Calculated properties

Calculations on Nb on Ga's site in wurtzite GaN [P63mc] (charge 0, spin 1, about C3v symmetry, nucleus: N with 3 Ga at 1.93 to 1.94 Å and 1 Nb at 2.07 Å, 2.07 Å from the atom with the most spin, mean of 3 alike) with r²SCAN on HSE06 geometries (remark: in a test radical the isotropic part was over 25% off the all-electron value) yield a ¹⁴N Fermi contact hyperfine constant of -0.63 MHz and a ¹⁴N anisotropic hyperfine constant b (A∥ = a + 2b) of 0.61 MHz.
Calculations on a C atom (bonded to 3 H and C; one of 2 alike) of intact adsorbed AlMe2(OiPr) on bare (0001) face of beta-Si3N4 (0.67 nm⁻² coverage) with r²SCAN on r²SCAN+rVV10 geometries (remark: the surface is metastable, as it has a lower form; at best metastable, as a reacted form is lower) yield a ground-state QTAIM charge of C of 0.06 e, a QTAIM charge of C in the presence of the core hole, including the hole's charge of -1.09 e, a core-hole-induced increase in the adsorbate's Bader electron count (overestimates CT) of 0.11 and a full span of initial-state C 1s XPS shifts within the set of like atoms (highest − lowest) of 0.14 eV.
With ωB97X-D3(BJ), we obtain for gaseous Hf(OMe)4(thf)⁺ (doublet, cation of: tetramethoxo(tetrahydrofuran)hafnium) a Hirshfeld charge of the hafnium atom of 0.82 e, a least positive Hirshfeld partial charge on a methoxide ligand of -0.16 e, a highest Hirshfeld charge on a methoxy ligand of 0.28 e, a Hirshfeld group charge of tetrahydrofuran of 0.40 e, a Hirshfeld N_α − N_β for the Hf atom of 0.00 and a minimum Hirshfeld α − β electron population of a single OMe ligand of 0.00.
Calculations on the reaction Ti(CH3)Cl* → Ti(CH3)* + Cl* on Si/Ti-terminated C54-TiSi2(131) (axes a < b < c) with harmonic transition-state theory on optB88-vdW//rev-vdW-DF2 (remark: the same calculation in rev-vdW-DF2 missed its lab check on barriers) yield a log10 of the forward rate constant in s⁻¹ at 200 °C of -0.7, a log10 of the forward rate constant in s⁻¹ at 300 °C of 1.7, a log10 of the forward rate constant in s⁻¹ at 400 °C of 3.4 and a base-10 logarithm of the per-site reverse rate constant in s⁻¹ at 300 °C and unit coverages of 9.8.
With rev-vdW-DF2, we obtain for Co(acac)2 adsorbed on Co/Si-terminated CoSi(100) precovered with 20.5 Co per nm² (1.56 nm² cell, acac: acetylacetonate) a net atoms-in-molecules (AIM) charge of the adsorbate of -1.17 e, a change in work function due to adsorption of -0.89 eV and a highest adsorbate normal-mode frequency (harmonic approximation) of 3042 cm-1.
With LAK on r²SCAN geometries, we obtain for a Ga atom (bonded to 4 O; 3.42 Å from the defect) at interstitial H (charge -1; as H on metal; nearest metals Zn at 1.7 Å, In at 1.8 Å, In at 2.8 Å, In at 2.8 Å and Ga at 3.4 Å) in amorphous InGaZnO_x (In/Ga/Zn molar ratio 3/1/2) (remark: such values missed their lab check; a learned potential made the glass; usually not the lowest form at this charge) a ⁷¹Ga quadrupolar coupling constant C_Q of 19.4 MHz.
With DFT-r2SCAN, we obtain for an O atom (of a hydroxyl; neighbours In at 2.20 Å (which has 5 O), In at 2.20 Å (6 O), Ga at 2.29 Å (5 O); H at 0.994 Å; 0.99 Å from the defect) at interstitial H (charge -1; as a hydroxyl; nearest metals In at 2.6 Å, In at 2.6 Å, Ga at 2.7 Å, Ga at 2.8 Å and Ga at 3.0 Å) in amorphous InGaZnO_x (In/Ga/Zn molar ratio 1/2/1) (remark: not checked against measurements; a learned potential made the glass; metals trap two of the electrons, and in HSE06 such forms are almost never as stable as charge +1; includes a lasting rearrangement of the glass; without the cell's charged background, about 0.2 eV higher per unit of positive charge; with the core hole its sign may differ) an initial-state O 1s core-level shift (CLS) from the mean O binding energy in the defect-free film of 0.39 eV and a ΔE_B(O 1s, initial state) with respect to the same site in the defect-free cell of 1.31 eV.
With transition-state theory with Eckart tunneling on PBE0-D3(BJ)//ωB97X-D3(BJ), we obtain for the gas-phase abstraction Sc(Me-amd)Cp2 + CH3 → Sc(CH3NC(CH3)NCH2)Cp2 + CH4 (Me-amd: N,N'-dimethylacetamidinate) (remark: not checked against measurements) a base-10 logarithm of the limiting high-pressure rate constant k_∞ in cm³ molecule⁻¹ s⁻¹ at 100 °C of -15.6, a base-10 logarithm of the limiting high-pressure rate constant k_∞ in cm³ molecule⁻¹ s⁻¹ at 200 °C of -15.3, a base-10 logarithm of the limiting high-pressure rate constant k_∞ in cm³ molecule⁻¹ s⁻¹ at 300 °C of -15.1 and a base-10 logarithm of the limiting high-pressure rate constant k_∞ in cm³ molecule⁻¹ s⁻¹ at 400 °C of -14.9.
With LDA on PBEsol geometries, we obtain for F randomly substituted for Si in zirconium disilicide [Cmcm] (5.9 defects per 100 lattice sites, i.e. 9% of the Si sublattice) (remark: many defects may have changed form on relaxing) a Fermi-level DOS per atom of 0.29 states/(eV atom).
With PBEsol on r²SCAN geometries, we obtain for Sc_{Si} in tungsten disilicide [I4/mmm] (chemical-potential range limited by precipitation of the pure elements or by vacancies forming spontaneously, without other compounds as competing phases) (remark: not checked against measurements; may not be converged with the cell's size) a dissolution energy of Sc from bulk Sc (W-rich) of 0.74 eV and a dissolution energy of Sc from bulk Sc (Si-rich) of 1.41 eV.
With DFT-r2SCAN, we obtain for Ta_Si at the Si core of the basal-plane 30° Shockley partial dislocation in silicon carbide [P63mc] (4H polytype, Burgers vector 1/3⟨1-100⟩, line along ⟨11-20⟩, glide plane (0001), core structure: glide set, with its core atoms paired along the line, one defect per 12.3 Å of line) (remark: this method missed its lab check in Si) a binding energy to the dislocation (positive = attractive) at a Fermi level 0.44 eV above the VBM of 0.74 eV and a binding energy to the dislocation (positive = attractive) at a Fermi level 2.44 eV above the VBM of 1.15 eV.
Calculations on a surface Si atom (bonded to 4 Ni and Si, and to Zr of the adsorbate; 0.2 Å above the adsorbate-free surface's top heavy atom) beside intact adsorbed Zr(NEtMe)4 on bare NiSi (010) substrate (Pnma axes, b < a, c) (0.44 nm⁻² coverage) with r²SCAN on r²SCAN+rVV10 geometries (remark: the thin slab distorts; the surface is metastable, as it has a lower form; partly dissociated, with a bond stretched by over 18%) yield a ground-state QTAIM charge of Si of 0.00 e and a QTAIM charge of Si in the presence of the core hole, including the hole's charge of -0.68 e.
Calculations on Sr on Hf's site next to W on Hf's site in monoclinic HfO2 [P21/c] (in its lowest form at each charge) with DFT-HSE06 (remark: the supercell may bias an open shell's anisotropy; not checked against measurements) yield a ΔE_f (q = -2, E_F = E_VBM) at a hydrostatic volume change ΔV/V_0 = -1.5% of 245 meV, a ΔE_f (q = -2, E_F = E_VBM) at a hydrostatic volume change ΔV/V_0 = +1.5% of -219 meV, a ΔE_form (-2% biaxial strain, (001) plane, q = -2, E_F at VBM) of 537 meV, a ΔE_form (+2% biaxial strain, (001) plane, q = -2, E_F at VBM) of -495 meV, a formation energy relative to the unstrained crystal at -1% strain under [100] uniaxial stress, charge -2, Fermi energy at the valence band edge of 148 meV and a formation energy relative to the unstrained crystal at +1% strain under [100] uniaxial stress, charge -2, Fermi energy at the valence band edge of -152 meV.
With rev-vdW-DF2, we obtain for C2H5-precovered (5.7 nm⁻²), Al-terminated Al3Ti(110) with adsorbed Ti(CH3)Cl3 (simulation cell of 1.4 nm² in the surface plane) (remark: an adsorbed state may be short-lived) an adsorbate Ti–C bond length of 2.04 Å, an adsorbate C–H bond length of 1.10 Å and an adsorbate Ti–Cl bond length of 2.19 Å.
With DFT-PBEsol, we obtain for the band of the scissor of CH2 bonded to C and two Ru (2 modes per cell) at the reacting site after the step Et* → CH2=CH2* + H* (earlier: Et is adsorbed alone) on pristine Ru(0001) (lateral cell size 1.0 nm²) (remark: not checked against measurements; the product may have lower forms) an absolute IR intensity A per cell (E-field perpendicular to the surface) of 3.7 km/mol.
Calculations on CHF3 adsorbed on Si(111) with monolayer CH3 termination of the top Si atoms (molecularly adsorbed at 0.87 per nm²) with r²SCAN+rVV10 yield a net QTAIM charge of the adsorbate of -0.02 e and a change in vacuum level on adsorption of 0.14 eV.
Calculations on the recoil ejection of SiF2 from the surface of rearranged form of amorphous SiO2 with free OH, then modified (added HF: 5.5 per nm²) (kick along the outward normal to the group SiF2 as a whole, which has 2 Si-O bonds to the surface and whose Si lies 2.10 Å below the highest atom, 1.45 nm² cell at 0 K, one trajectory after a recoil of 19.89 eV) with r²SCAN molecular dynamics (remark: a learned potential made the glass) yield a SiF2O exit angle relative to the normal as it clears the surface of 49 degrees, a lateral kinetic energy of SiF2O as it clears the surface of 1.75 eV, a rotation-vibration kinetic energy of the SiF2O fragment as it breaks free of the surface of 1.07 eV, an instantaneous kinetic energy of the substrate atoms as the SiF2O breaks clear of 3.44 eV and a maximum displacement magnitude among slab atoms when the SiF2O has just cleared the surface of 1.96 Å.
Calculations on Pt 2-atom cluster supported on TiN(111) with a complete F layer occupying the next layer of N sites (best structure found, including reacted configurations) with DFT-PBEsol (remark: the same calculation in r2SCAN+rVV10 missed its lab check; may include a change of the surface itself; it reacts with the surface, and a lower structure may well be missing; an idealized termination) yield a −E_form per atom of the adsorbed cluster, relative to isolated adatoms (positive = stable) of 0.55 eV.
Calculations on W_{i} in α-molybdenum(VI) oxide [Pnma] with DFT-HSE06 (remark: a lower state may be missing; spin-orbit coupling matters here, and is left out; less sure for a partly filled d or f shell; a charge may not be stable; the host's gap is unsure; this method missed its lab check) yield a (3+/2+) triple donor level above the valence band of 2.52 eV, a (3+/2+) triple donor level below the conduction band of 1.00 eV, a (2+/1+) double donor level above the valence band of 2.71 eV and a (2+/1+) double donor level below the conduction band of 0.81 eV.
With RPBE on r²SCAN+rVV10 geometries, we obtain for a shorted capacitor of polar (Pca21) Hf0.5Zr0.5O2 (001) between Cu(110) electrodes (8 cation planes thick, ordered alloy, fcc Cu strained to fit the film, abrupt single-domain model, polarization counted from cubic fluorite) (remark: the same calculation in r2SCAN+rVV10 missed its lab check; includes any change in the interface's bonding) an n-type SBH difference between polarization states (away from minus toward the electrode) of -0.45 eV.
Calculations on the Ag_{Zn}–Li_{Zn} complex in zincite (zinc oxide) (charge 0, spin 1, about Cs symmetry, nucleus: O with 3 Zn at 1.95 to 1.99 Å and 1 Ag at 2.12 Å, 2.12 Å from the atom with the most spin, mean of 2 alike) with DFT-HSE06 yield an a_iso(¹⁷O) of -11.1 MHz, a uniaxial hyperfine constant b of the oxygen-17 nucleus (A∥ = a + 2b) of -11.5 MHz, a C_Q(¹⁷O) of -2.15 MHz, a quadrupolar asymmetry parameter η_Q of 0.32, a spin density integrated over the atom's Voronoi cell of 0.170 electrons and a s-projected spin magnetization within the atom's PAW sphere of 0.004 electrons.
With RPBE//rev-vdW-DF2, we obtain for surface reaction SiH3CH3* → CH3* + SiH3* over Si-terminated tetragonal MoSi2(112) pre-covered by 4.0 adsorbed PF3 per square nanometre (simulation cell of 1.24 nm² in the surface plane) (remark: the layer has a lower arrangement that the search missed; counts from the reactant's rearranged layer; the top may be too high, as its layer is in a higher form than the reactant's; the search may have missed a lower arrangement of the layer; only an estimate, as no saddle converged) an energy of the activated complex relative to the reactant in the gas phase of 2.00 eV.
Calculations on an O atom (bonded to 4 Zn; 3.57 Å from the defect) at interstitial H (charge -1; as a hydroxyl; nearest metals Zn at 2.4 Å, Ga at 2.4 Å, Zn at 2.5 Å, Zn at 2.7 Å and Zn at 2.7 Å) in amorphous Ga-Zn-O with Ga:Zn = 1:5 with DFT-r2SCAN (remark: not checked against measurements; a learned potential made the glass; metals trap two of the electrons, and in HSE06 such forms are almost never as stable as charge +1; includes a lasting rearrangement of the glass; without the cell's charged background, about 0.2 eV higher per unit of positive charge; with the core hole its sign may differ) yield an initial-state O 1s core-level shift (CLS) from the mean O binding energy in the defect-free film of -0.56 eV and a ΔE_B(O 1s, initial state) with respect to the same site in the defect-free cell of -0.57 eV.
Calculations on a Zn atom (bonded to 3 O and 1 H; to 4 O without the defect; 1.75 Å from the defect) at an O vacancy holding one H (charge +1; as H on metal; the missing O was bonded to 1 Ga and 2 Zn; nearest metals Ga at 1.8 Å, Zn at 1.9 Å, Zn at 2.6 Å, Zn at 3.4 Å and Ga at 3.4 Å) in amorphous Ga-Zn-O with Ga:Zn = 1:2 with HSE06 on r²SCAN geometries (remark: such values missed their lab check; a learned potential made the glass) yield an electric quadrupole interaction constant C_Q(⁶⁷Zn) of -11.8 MHz.